Computed values

RPBE//rev-vdW-DF2 predicts that SiHF3* → SiHF2* + F* on Ir(111) (remark: not checked against measurements) has a reaction energy with each species adsorbed separately of 0.90 eV. HSE06 ΔSCF on r²SCAN+rVV10 geometries predicts that a surface O atom (bonded to H and 2 Al, and to O of the adsorbate; donating 2 H bonds to O; level with the adsorbate-free surface's top heavy atom) beside adsorbed atomic O on (0001)-oriented α-Al2O3 with its surface hydroxylated to 15.3 bridging OH per nm² (coverage 0.73 per nm²) has an O 1s binding energy (referenced to the vacuum level of the adsorbate-free surface, calibrated to one measured line) of 537.93 eV and a XPS chemical shift of O 1s from the substrate component of 3.77 eV. ωB97M-V//ωB97X-D3(BJ) gives gaseous Ni(CO) (name: carbonylnickel) a cation energy change on optimisation from the neutral molecule's geometry of -0.38 eV and an energy of the relaxed anion relative to the anion at the neutral geometry of -0.02 eV. r²SCAN + T-matrix predicts that the chromium interstitial in c-silicon (charge +1, 5 unpaired electrons) (remark: not checked against measurements; leaves out scattering by the defect's spin or reorientation) has a resonance frequency for phonon scattering of 3.2 THz.